First-principles data

HISS gives K3Ta2BiO9 (P-3m1) (+2.25% biaxial strain in the (0001) plane) a theoretical band gap of 3.84 eV.
r²SCAN gives the Ni-Cu compound Ni$_2$Cu$_3$ (P$\bar{3}$m1, #164) a theoretical density of 8.271 g/cm3, a mean NN distance of 2.345 Å, a lattice parameter a of 3.879 Å, a cell length c of 4.747 Å and a mean first-shell distance ⟨R⟩ for the Cu site of 2.531 Å.
GGA-PBEsol predicts that GeS$_2$ (P4$_1$2$_1$2, #92) has a theoretical band gap of 1.65 eV. Measurements on GeS2 (amorphous, glass) find an optical gap of 3.2 eV (approximate).
HSE predicts that tantalum tungsten niobium carbide (TaWNb$_2$C$_4$) (Pmm2, #25) (at the lattice parameters of TaWMo$_2$C$_4$) has an electronic density of states near the Fermi level (within about 0.2 eV) of 0.450 states/eV per atom.
optPBE-vdW gives hafnium telluride (HfTe$_2$) (P6$_3$mc, #186) an electronic density of states near the Fermi level (within about 0.2 eV) of 0.258 states/eV per atom.
optPBE-vdW gives L21 NbRu$_2$Ga a cell volume per atom of 15.0 Å^3/atom.
GGA-PBEsol gives GaAl$_3$P$_3$Sb (Amm2, #38) an electron band mass of 0.30 m_0.
HSE predicts that calcium yttrium nickel arsenide (CaYNi$_2$As$_2$) (P$\bar{3}$m1, #164) (remark: doubtful: it includes the strain energy of another functional's geometry) has a formation energy per atom of -1.09 eV per atom.
PET-OMat-S (machine-learned potential) gives Pd$_8$SiGe$_3$ (I4mm, #107) a polycrystalline shear wave velocity of 1.782 km s⁻¹ and a Debye temperature Θ$_D$ from the average sound velocity of 240.2 K.
r²SCAN+SOC predicts that CsRbH$_2$Se$_2$ (Pm, #6) has a cell volume per atom of 32.1 Å^3/atom.
r²SCAN+SOC predicts that GaAl3P2Sb2 (Cm) has a theoretical smallest direct gap of 0.992 eV.
HSE gives Ba2GaAl (R3m) (+4.5% biaxial strain in the (0001) plane, other dimensions held) (remark: without LO-TO splitting) an ω$_{max}$(Γ) of 254 cm⁻¹.
PET-OMAD-S (machine-learned potential) gives Ca2SnPtO6 (C2/m) a polycrystalline shear wave velocity of 3.181 km s⁻¹ and a Debye temperature Θ$_D$ from the average sound velocity of 464.9 K.
r²SCAN gives TlInCd$_2$F$_4$Cl$_2$ (I4mm, #107) (at 1 gigapascals) a theoretical band gap of 1.80 eV.
HSE gives the Ti-Nb compound Ti$_3$Nb (Cmcm, #63) (remark: doubtful: it includes the strain energy of another functional's geometry) a formation energy per atom of 0.06 eV per atom.
PET-MAD-S 1.6 (machine-learned potential) gives Zn$_2$SnSiSbP$_3$ (P1, #1) a formation energy per atom of -0.23 eV per atom.
r²SCAN gives BaCaSn (P4/nmm) an orientationally averaged effective hole mass (harmonic average) of 0.348 m_0.
SevenNet-l3i5 (machine-learned potential) predicts that calcium magnesium rhodium oxide (CaMgRh$_2$O$_2$) (Fmmm, #69) (remark: doubtful: it relaxed to a cell whose proportions differ from the given one's by over 8%) has a cell volume per atom of 15.2 Å^3/atom.
r²SCAN+D4 predicts that MgCd3SeTe3 (R3m) has an orientationally averaged effective hole mass (harmonic average) of 0.279 m_0.
r²SCAN gives CdHgSe2 (R3m) a min. optical phonon freq. at Γ (imag. as negative) of 18.71 cm⁻¹.
RS-DDH gives gallium vanadium oxide (GaVO$_4$) (I$\bar{4}$, #82) (at 6 gigapascals) a theoretical band gap of 5.88 eV.
GGA-PBEsol predicts that the Ru-Ni compound RuNi (Pmmn, #59) has a theoretical band gap of 0.00 eV.
GGA-PBEsol gives B$_4$PAs$_2$Sb (R3m, #160) a min. optical phonon freq. at Γ (imag. as negative) of 89.72 cm⁻¹, a mean electronic dielectric constant ε$_∞$ of 10.23 and an orientationally averaged refractive index in the long-wavelength limit of 3.199.
HISS+SOC predicts that In$_4$Al$_4$PAs$_7$ (R3m, #160) has a theoretical band gap of 1.67 eV.
BEEF-vdW gives cesium rubidium gold bromide (CsRb$_5$Au$_2$Br$_4$) (C2/m, #12) ((001) plane strained biaxially by -1%) a theoretical band gap of 3.29 eV.
r²SCAN predicts that MgCu2SiS4 (Pmn21) (+0.5% biaxial strain in the (001) plane) has a static relative permittivity of 8.1.
mBJ predicts that Li$_2$ZnGeTe$_2$Se$_2$ (P1, #1) has a theoretical band gap of 1.95 eV.
PET-OMat-S (machine-learned potential) predicts that MgZr$_3$Pt$_2$AgAl$_2$ (Amm2, #38) has a min. optical phonon freq. at Γ (imag. as negative) of 89.59 cm⁻¹.
HSE gives sodium selenide (NaSe) (P$\bar{1}$, #2) a theoretical density of 2.999 g/cm3, a mean NN distance of 2.665 Å, a lattice parameter a of 4.866 Å, a unit-cell parameter b of 5.076 Å, a cell length c of 5.701 Å and a mean first-shell distance ⟨R⟩ for the Se site of 2.419 Å. In the lab, NaSe (Li2O2 type, P63/mmc) shows a density of 3.35 g/cm³.
GGA-PBEsol gives the Pt-Cd-Ag compound Pt$_6$CdAg$_3$ (Pm, #6) ((010) plane strained biaxially by +2.25%) a cell volume per atom of 16.1 Å^3/atom.
SCAN+rVV10 predicts that BaCaS$_2$O$_8$ (R$\bar{3}$, #148) has a cell volume per atom of 13.6 Å^3/atom.
SG4 predicts that K$_3$NaSe$_4$O$_{10}$ (Pm, #6) (remark: doubtful) has an electron band mass of 2.88 m_0.